Computed values

formula  space group  system  theory  remark  result
trigonal Cu2SnP2  P-3m1  (11-20)-oriented surface, 7.6 Å slab  r2SCAN meta-GGA  -  mean NN distance 2.372 Å; slab thickness d between the centres of the outermost atoms 5.666 Å; minimum interatomic distance 2.284 Å
orthorhombic CoB  Pnma  (110)-oriented surface, 3.9 Å slab  DFT (PBEsol)  -  mean NN distance 1.906 Å; slab thickness d between the centres of the outermost atoms 2.677 Å; minimum interatomic distance 1.759 Å
hexagonal Zn4Al3  P63/m  (0001)-oriented surface, 11.5 Å slab  r2SCAN meta-GGA  -  mean NN distance 2.727 Å; slab thickness d between the centres of the outermost atoms 9.139 Å; minimum interatomic distance 2.702 Å
monoclinic MnAu2Ag6  C2/m  (100)-oriented surface, 11.7 Å slab  r2SCAN meta-GGA  -  mean NN distance 2.821 Å; slab thickness d between the centres of the outermost atoms 10.89 Å; minimum interatomic distance 2.777 Å
post-perovskite CaSnO3  -  (110)-oriented surface, 9.0 Å slab  HSE06 hybrid DFT  -  mean NN distance 2.053 Å; slab thickness d between the centres of the outermost atoms 7.856 Å; minimum interatomic distance 1.942 Å
tetragonal RuRhPt2Al4  P4mm  (110)-oriented surface, 6.5 Å slab  r2SCAN meta-GGA  -  mean NN distance 2.537 Å; slab thickness d between the centres of the outermost atoms 4.623 Å; minimum interatomic distance 2.449 Å
tetragonal Ta2W2VC5  I4/mmm  (110)-oriented surface, 6.5 Å slab  r2SCAN meta-GGA  -  mean NN distance 2.083 Å; slab thickness d between the centres of the outermost atoms 4.598 Å; minimum interatomic distance 1.944 Å
monoclinic Pt5B2  C2/c  (001)-oriented surface, 11.4 Å slab  r2SCAN meta-GGA  -  mean NN distance 2.086 Å; slab thickness d between the centres of the outermost atoms 10.19 Å; minimum interatomic distance 1.974 Å
BeZn4Se3Te2  Imm2  (100) surface, 4.0 Å film  HSE06 hybrid DFT  -  mean NN distance 2.373 Å; slab thickness d between the centres of the outermost atoms 2.902 Å; minimum interatomic distance 2.118 Å
orthorhombic Hf5NbRu6  Immm  (001)-oriented surface, 20.3 Å slab  r2SCAN meta-GGA  -  mean NN distance 2.722 Å; slab thickness d between the centres of the outermost atoms 18.36 Å; minimum interatomic distance 2.532 Å
tetragonal Mn3Ni  I4/mmm  (100)-oriented surface, 5.2 Å slab  DFT (PBEsol)  doubtful  mean NN distance 2.402 Å; slab thickness d between the centres of the outermost atoms 3.596 Å; minimum interatomic distance 2.376 Å
Ti2CuAl4  R3m  (11-20) surface, 5.6 Å film  r2SCAN meta-GGA  -  mean NN distance 2.634 Å; slab thickness d between the centres of the outermost atoms 4.188 Å; minimum interatomic distance 2.475 Å
Mg3Zr4  P63/m  (0001) surface, 9.9 Å film  r2SCAN meta-GGA  -  mean NN distance 3.026 Å; slab thickness d between the centres of the outermost atoms 7.774 Å; minimum interatomic distance 2.966 Å
tetragonal SrAuBi2  P4/nmm  (100)-oriented surface, 9.5 Å slab  r2SCAN meta-GGA  -  mean NN distance 3.008 Å; slab thickness d between the centres of the outermost atoms 7.719 Å; minimum interatomic distance 2.796 Å
tetragonal Ti4NbGa3  I4/mcm  (101)-oriented surface, 6.7 Å slab  DFT (PBEsol)  -  mean NN distance 2.612 Å; slab thickness d between the centres of the outermost atoms 5.513 Å; minimum interatomic distance 2.473 Å
tetragonal V2NiCu  P4/mmm  (110)-oriented surface, 5.3 Å slab  r2SCAN meta-GGA  -  mean NN distance 2.445 Å; slab thickness d between the centres of the outermost atoms 3.442 Å; minimum interatomic distance 2.428 Å
tetragonal Nb2Rh2InSb  I-42d  (110)-oriented surface, 8.7 Å slab  r2SCAN meta-GGA  -  mean NN distance 2.566 Å; slab thickness d between the centres of the outermost atoms 6.963 Å; minimum interatomic distance 2.478 Å
tetragonal Nb5Mo  P4/mmm  (110)-oriented surface, 9.2 Å slab  r2SCAN meta-GGA  -  mean NN distance 2.714 Å; slab thickness d between the centres of the outermost atoms 6.785 Å; minimum interatomic distance 2.676 Å
InSbTe2  R-3m  (10-10) surface, 6.4 Å film  DFT (PBEsol)  -  mean NN distance 2.928 Å; slab thickness d between the centres of the outermost atoms 7.132 Å; minimum interatomic distance 2.714 Å
Cs5AgBr4  I4/mmm  (110) surface, 14.5 Å film  r2SCAN meta-GGA  -  mean NN distance 3.634 Å; slab thickness d between the centres of the outermost atoms 11.47 Å; minimum interatomic distance 3.615 Å
monoclinic Ti2STe3  Pm  two-dimensional (2D) nanosheet, layer number N = 1  r²SCAN+D3(BJ)  -  mean NN distance 2.586 Å; thickness between the outermost atoms 3.544 Å; unit-cell parameter a 3.659 Å; unit-cell parameter b 6.368 Å
Ca2Au6Sb  P-3m1  (10-10) surface, 16.5 Å film  r2SCAN meta-GGA  -  mean NN distance 2.822 Å; slab thickness d between the centres of the outermost atoms 15.11 Å; minimum interatomic distance 2.663 Å
SnO2  Pnma  (001) surface, 16.9 Å film  HSE06 hybrid DFT  -  mean NN distance 2.051 Å; slab thickness d between the centres of the outermost atoms 16.51 Å; minimum interatomic distance 1.947 Å
Ti2Al  P-62m  (10-10) surface, 17.3 Å film  r2SCAN meta-GGA  -  mean NN distance 2.758 Å; slab thickness d between the centres of the outermost atoms 16.01 Å; minimum interatomic distance 2.710 Å